Computed values

compound; case; method; remark; result
2H-WSe2 (P63/mmc) with Ru on 4.17% of the W sites (6.7×10²⁰ cm⁻³); bulk layered crystal, periodic array of neutral dopants, at the undoped r2SCAN+rVV10 lattice, site symmetry mm2, no spin-orbit coupling; HSE06 on r2SCAN+rVV10 geometries; "not checked against measurements; another form is close in energy, and other methods may prefer it"; "doping-induced energy shift of the bottom level of the split CB edge manifold -0.252 eV; spectral weight of the lowest sublevel of the split CBM 15 %; doping-induced shift of the second-lowest level of the split conduction band edge -0.100 eV; unfolded spectral weight of the second-lowest component of the split conduction band minimum 20 %; doping-induced shift of the third-lowest sublevel of the split conduction band edge -0.005 eV; spectral weight of the third-lowest CBM-derived level 36 %"
hydroxyl-terminated β-Ga2O3(010), 5.8 terminal OH and 5.8 bridging OH per nm²; "reaction O-GaEt2* + O3 → O-GaEt(OOOEt)* (oxidant's insertion; following O-H* + GaEt3 → O-GaEt2* + C2H6; the grafted Ga is bonded to one O and one OH of the surface), 1.37 nm² slab cell"; ωB97M-V//r2SCAN+rVV10; not checked against measurements; product energy referenced to the separated reactants -4.04 eV
unsupported 6-cation-layer Hf0.5Zr0.5O2 (001) slab cleaved from the tetragonal P42/nmc phase; indices based on a 3.6 × 3.6 × 5.2 Å unit cell, layered Hf/Zr ordering, bare surfaces; r2SCAN on r2SCAN+rVV10 geometries; "not checked against measurements; it may have no barrier to the lower form; only metastable"; "surface formation energy (mean of both faces) 1.4 J/m^2; relative energy ΔE referenced to monoclinic P21/c bulk 494.1 meV per cation; absolute difference in E_vac between the top and bottom surfaces 0.00 eV"
(0001) face of beta-Si3N4 carrying 6.0 OH sites and 6.0 NH sites per nm²; "band of the bend of OH bonded to Si (mixed with the antisymmetric Si-N stretch of NH bonded to two Si; Si-O stretch of OH bonded to Si; 9 modes per cell), lateral cell size 1.5 nm²"; r2SCAN+rVV10; such values missed their lab check in r2SCAN+rVV10; intensity-weighted average harmonic wavenumber 996 cm-1
CoCp2 adsorbed on bare TiN(111), ending in Ti; coverage 1.08 per nm², intact; r2SCAN+rVV10; "partly dissociated, with a bond stretched by over 18%; may include a change of the slab's magnetic state; the slab's magnetism is unchecked; the slab's magnetism is probably much exaggerated"; "shortest bond from adsorbate C to surface Ti 1.98 Å; shortest bond from adsorbate Co to surface Ti 2.28 Å; shortest bond from adsorbate H to surface Ti 2.08 Å; largest adsorption-induced change in Co-C bond length 1.912 Å; largest change in C-C bond length on adsorption 0.146 Å; largest adsorption-induced change in C-H bond length 0.050 Å"
amorphous oxide with a metal composition of In:Ga:Zn = 3:1:1; "O atom (bonded to 3 In and 1 Zn; 2.65 Å from the defect) at an O vacancy holding one H (charge +1; as H on metal; the missing O was bonded to 2 In, 1 Ga and 1 Zn; nearest metals Ga at 1.8 Å, Zn at 2.3 Å, In at 2.6 Å, In at 2.9 Å and In at 3.1 Å)"; HSE06 on r2SCAN geometries; "such values missed their lab check; a learned potential made the glass"; ¹⁷O quadrupolar coupling constant C_Q 3.32 MHz
hydroxylated α-cristobalite SiO2(101) (single silanols, 4.9 OH/nm²); reaction O-H* + SnI4 → O-SnI3* + HI (first ligand exchange), periodic cell with a 1.63 nm² cross section; transition-state theory on HSE06-D3(BJ)//r2SCAN+rVV10; r2SCAN+rVV10 missed its lab check on barriers; "log10(k/s⁻¹) from the adsorbed state at 300 °C 1.1; log10(k/s⁻¹) from the adsorbed state at 400 °C 2.6"
Sc-doped antipolar orthorhombic Pbca Hf0.25Zr0.75O2 with 6.25% Sc on the cation sites and 1.56% charge-compensating O vacancies on the O sites; stress-free, Zr23Hf7Sc2O63 SQS supercell, one configuration; GGA-PBEsol; not checked against measurements; energy above the polar orthorhombic phase (Pca2_1) -9.6 meV per formula unit